## HF adsorption on fluorinated bixbyite In$_2$O$_3$(111), bridging F coverage 3.4 nm⁻², coverage 0.56 per nm², intact
rev-vdW-DF2//r2SCAN+rVV10 results
remark: not checked against measurements; partly dissociated, with a bond stretched by over 18%; at best metastable, as a reacted form is lower in r2SCAN+rVV10; a bond of the surface opens
E$_{slab}$+ads − E$_{slab}$ − E$_{ads}$,free: -0.93 eV

## amorphous Si$_3$N$_4$ surface with 4.3 NH$_2$ nm⁻² and 4.3 NH nm⁻², reaction N-[C4H8O]* + Mo(NtBu)2(NMe2)2 → N-Mo(NtBu)2(NMe2)* + [C4H8O]NMe2* (Mo(NtBu)2(NMe2)2 = bis(tert-butylimido)bis(dimethylamido)molybdenum) at a full inhibitor layer of butanal (bound by butanal → C4H8O*; 0.9 per nm²), 1.16 nm² cell
r2SCAN+rVV10 results
remark: not checked against measurements; crowded by its periodic images; from a constrained structure, not a true saddle; its edge-sharing tetrahedra may be unusually reactive; one patch of a glass that a learned potential made; the slab has a lower form
reaction barrier from the adsorbed state: 5.30 eV

## first TS on the Si-N cleavage pathway for H$_2$F$_3$⁻ attack on the silicon nitride model cluster Si(NH$_2$)$_2$(OH)-NHSiH$_3$ (solvent: water), 3 further explicit waters, etchant at 1 mol/L, associative path; at this point: Si-F forms
ωB97M-V/SMD//B3LYP-D4 results
bond order (Wiberg) of the Si–N linkage to the departing fragment: 0.82
IAO partial charge of the central Si: 1.81 e
intrinsic atomic orbital (IAO) charge of the departing nitrogen: -1.18 e
WBI(Si–F, forming): 0.13

## amorphous In-Ga-Zn oxide (In:Ga:Zn = 3:2:1), In atom (bonded to 6 O; 3.70 Å from the defect) at an O vacancy (charge 0; the missing O was bonded to 2 In, 1 Ga and 1 Zn; nearest metals Zn at 1.7 Å, Ga at 1.7 Å, In at 2.6 Å, In at 3.0 Å and In at 3.7 Å)
LAK on r2SCAN geometries results
remark: such values missed their lab check, which had only other elements; a learned potential made the glass
¹¹⁵In NMR quadrupolar coupling parameter C_Q: 195 MHz